First-principles data

crystal & system & functional & remark & lower limit of lg(r_TaN(100)/r_SiO2) at 150 °C & lower limit of lg(r_TaN(100)/r_SiO2) at 250 °C & lower limit of lg(r_TaN(100)/r_SiO2) at 350 °C & log10 of the TaN(100)/SiO2 uptake rate ratio, upper limit, at 150 °C & log10 of the TaN(100)/SiO2 uptake rate ratio, upper limit, at 250 °C & log10 of the TaN(100)/SiO2 uptake rate ratio, upper limit, at 350 °C \\
\hline
bare cubic TaN(100), distorted versus amorphous SiO2 with 4.1 OH per nm² & initial uptake of tricarbonyl(1,3-cyclohexadiene)ruthenium with no inhibitor, precursor at 10 Pa & transition-state theory on rev-vdW-DF2//r²SCAN+rVV10 (no better than guessing on published processes) & this method missed its lab check on sticking probabilities; first steps on ideal surfaces, not a film's selectivity; one patch of a glass that a learned potential made; the limits are for a further step that takes 1 s or no time; the slab has a lower form; this approach missed its lab check on selectivity; uptake on SiO2 may be too low; uptake on TaN(100) may be too high & 5.1 & 5.2 & 5.3 & 14.5 & 14.6 & 12.9 \\